Calculated properties

Compound; Case; Functional; Remark; Result
aqueous cleavage of the Si-O bond of Si(OH)-O at a corner of the prism Si6O9, on the edge between its two triangles, whose other corners bear H (a cluster model of SiO2) by HF2⁻; microsolvated by 3 extra waters, 1 mol/L etchant, associative route, not the most favorable path found; ωB97M-V/C-PCM//B3LYP-D4; this method missed its lab check; Δ‡G at 25 °C (greatest increase from the reactants or any preceding local minimum) 63.5 kJ/mol
aqueous hydrolysis of the silicon–nitrogen bond by H2O in silicon nitride modeled as the Si(NH2)3-NHSiH3 cluster; 3 additional explicit water molecules, pure water, associative mechanism; PBE0-D3(BJ)/SMD//B3LYP-D4; "this method missed its lab check; ωB97M-V's Si-N barriers are far below those from measured etch rates"; "Δ‡G at 25 °C (greatest increase from the reactants or any preceding local minimum) 71.1 kJ/mol; base-10 logarithm of the per-bond Eyring rate (s⁻¹) in neat water at 25 °C 0.3"
HF-induced cleavage of the Si–H bond in a Si(OSiH3)3-H cluster representing native silicon oxide in water; 3 additional explicit H₂O, etchant at 1 mol L⁻¹, associative reaction path; LC-ωPBE-D3(BJ)/SMD//B3LYP-D4; this method missed its lab check; "Δ‡G at 25 °C (greatest increase from the reactants or any preceding local minimum) 85.3 kJ/mol; log₁₀(k_TST/s⁻¹) per bond (25 °C, [etchant] = 1 M) -2.1"
Si-N bond breaking by H2O (NH3-assisted, aqueous, Si3N4 cluster model Si(NH2)3-NH2); 3 additional explicit H₂O, etchant at 1 mol L⁻¹, associative reaction path; ωB97M-V/C-PCM//B3LYP-D4; "this method missed its lab check; ωB97M-V's Si-N barriers are far below those from measured etch rates"; "Δ‡G at 25 °C (greatest increase from the reactants or any preceding local minimum) 77.3 kJ/mol; log₁₀(k_TST/s⁻¹) per bond (25 °C, [etchant] = 1 M) -0.8"
the aqueous cleavage of the Si-O bond of Si(OH)3-OZr(OH)3 (a cluster model of a silicate of Zr) by F⁻; 3 further explicit waters, etchant at 1 mol/L, an alternative to the lowest path found, associative path; PBE0-D3(BJ)/SMD//B3LYP-D4; "this method missed its lab check; the metal has fewer neighbors than in many solids, so may react far more easily than its film; the metal may hold too few waters; forms with a further bridge, which can be much lower, were left out"; Δ‡G at 25 °C (greatest increase from the reactants or any preceding local minimum) 68.8 kJ/mol
reaction of the HF2⁻ anion with Si(OH)3–OSi(OH)3 (model compound for SiO2) that cleaves the Si–O linkage in water; microsolvated by 4 extra waters, 1 mol/L etchant, associative route, not the most favorable path found; LC-ωPBE-D3(BJ)/SMD//B3LYP-D4; this method missed its lab check; Δ‡G at 25 °C (greatest increase from the reactants or any preceding local minimum) 44.6 kJ/mol
Ge–H bond breaking by F⁻ attack on GeH(SiH3)(OH)-H in water (cluster model for SiGe); microsolvated by 3 extra waters, 1 mol/L etchant, associative route, not the most favorable path found; LC-ωPBE-D3(BJ)/SMD//B3LYP-D4; "this method missed its lab check; rough, as a constrained structure stands in for a saddle; ωB97M-V's barriers for Ge and SiGe are far above those from measured etch rates"; Δ‡G at 25 °C (greatest increase from the reactants or any preceding local minimum) 156.9 kJ/mol
oxidation of the Ge-Si bond in the SiGe cluster model Ge(OH)3-SiH3 by aqueous peracetic acid; 1 M etchant plus 3 more explicit water molecules, one-step oxidation channel, not the lowest channel identified; PBE0-D3(BJ)/SMD//B3LYP-D4; "this method missed its lab check; ωB97M-V's barriers for Ge and SiGe are far above those from measured etch rates"; Δ‡G at 25 °C (greatest increase from the reactants or any preceding local minimum) 78.0 kJ/mol